Computed values

| Formula | System | Theory | Remark | Eb to the domain wall (positive if attractive) [eV] |
|---|---|---|---|---|
| Gd in place of Zr at the 180° domain wall on (100) in polar orthorhombic (Pca21) ZrO2 | with the tetragonal pattern kept and the polar layers in register, charge -1, defect at (0, 0, 0) of the non-polar parent's cell, one defect per 51 Å² of wall | PBEsol on r2SCAN+rVV10 geometries | not checked against measurements; the fixed cell favours places midway through a step; uncorrected for its images' field, which can attract the wall | 0.073 |
| vacancy of O at the head-to-tail 90° domain wall on (011) in polar orthorhombic (Pca21) HfO2 | a twin that exchanges b and c, by the operation (a,c,b), charge 0, defect at (0.25, 0.75, 0.25) of the non-polar parent's cell, O site 3-fold in one domain and 4-fold in the other, one defect per 74 Å² of wall | LDA on r2SCAN+rVV10 geometries | not checked against measurements; the wall slides freely from some places | 0.231 |